one Ne atom on free-standing monolayer 1H-WS2 with a vacancy of one W and three of its S neighbours (cut from the upper face) by transition-state theory on r2SCAN+rVV10 (remark: not checked against measurements; the defect has reconstructed, with an atom moved to another site; rough, by a factor of ten or more; no tunnelling) => log10 of the through-sheet barrier-crossing rate (s⁻¹ per pore, from the gas phase at 1 bar, 25 °C) -36.8, common logarithm of the kinetic prefactor in s⁻¹ for transmission through one opening from gas at 1 bar and 25 °C 5.9, log10 of the through-sheet barrier-crossing rate (s⁻¹ per pore, from the gas phase at 1 bar, 400 °C) -12.8, common logarithm of the kinetic prefactor in s⁻¹ for transmission through one opening from gas at 1 bar and 400 °C 6.1
one Cl atom on free-standing graphene with an N-substituted divacancy (4 rim atoms replaced) by transition-state theory on rev-vdW-DF2 on r2SCAN+rVV10 geometries (remark: not checked against measurements; a lower site may be missing; the atom probably desorbs more easily than it passes; rough, by a factor of ten or more; no tunnelling) => log10 of the rate constant in s⁻¹ for crossing the barrier through the sheet from the landing site at 25 °C -34.2, log10 of the rate constant in s⁻¹ for crossing the barrier through the sheet from the landing site at 400 °C -8.8
one Se atom on free-standing graphene with a six-atom hole (one ring) whose 6 rim atoms are replaced by O by transition-state theory on rev-vdW-DF2 on r2SCAN+rVV10 geometries (remark: not checked against measurements; the atom probably desorbs more easily than it passes; assumes that the spin changes freely; rough, by a factor of ten or more; no tunnelling) => log10 of the rate constant in s⁻¹ for crossing the barrier through the sheet from the landing site at 25 °C -12.5, log10 of the rate constant in s⁻¹ for crossing the barrier through the sheet from the landing site at 400 °C 1.7
one Ne atom on free-standing monolayer 1H-MoS2 with two S vacancies, one in each face and as close as they can be by transition-state theory on HSE06-D3(BJ) on r2SCAN+rVV10 geometries (remark: not checked against measurements; bonds of the sheet break open; assumes that the spin changes freely; rough, by a factor of ten or more; no tunnelling) => log10 of the through-sheet barrier-crossing rate (s⁻¹ per pore, from the gas phase at 1 bar, 25 °C) -87.0, log10 of the through-sheet barrier-crossing rate (s⁻¹ per pore, from the gas phase at 1 bar, 400 °C) -35.1
one O atom on free-standing graphene with a four-atom hole (one C and its three neighbours) whose 6 rim atoms each carry one H by transition-state theory on rev-vdW-DF2 on r2SCAN+rVV10 geometries (remark: not checked against measurements; only between two bound sites, not for getting free; rough, by a factor of ten or more; no tunnelling) => log10 of the rate constant in s⁻¹ for crossing the barrier through the sheet from the landing site at 25 °C -31.5, log10 of the rate constant in s⁻¹ for crossing the barrier through the sheet from the landing site at 400 °C -6.5